[transition-state theory on r²SCAN+rVV10] α-cristobalite SiO2(101) with 4.9 single silanols per nm², reaction O-HfBr3* + NH3 → O-HfBr2(NH2)* + HBr (co-reactant's ligand exchange; following O-H* + HfBr4 → O-HfBr3* + HBr; the grafted Hf is bonded to one O and one OH of the surface), 1.63 nm² cell (remark: this method missed its lab check on barriers; the products lie above the transition state): log10 of the reaction rate per free site in s⁻¹ from the gas at 1 Torr and 300 °C = -2.8, log10 of the reaction rate per free site in s⁻¹ from the gas at 1 Torr and 400 °C = -2.2, log10 of the rate constant in s⁻¹ from the adsorbed state at 100 °C = -9.4, log10 of the rate constant in s⁻¹ from the adsorbed state at 200 °C = -4.8, log10 of the rate constant in s⁻¹ from the adsorbed state at 300 °C = -1.8, log10 of the rate constant in s⁻¹ from the adsorbed state at 400 °C = 0.3
[r²SCAN] amorphous In-Ga-Zn-O (In:Ga:Zn = 4:1:1), Ga atom (bonded to 6 O at 1.94 to 2.15 Å), defect-free, melt-quenched sample 4 (remark: such values missed their lab check; a learned potential made the glass): ⁷¹Ga quadrupolar coupling constant C_Q = 13.9 MHz, electric field gradient asymmetry parameter = 0.61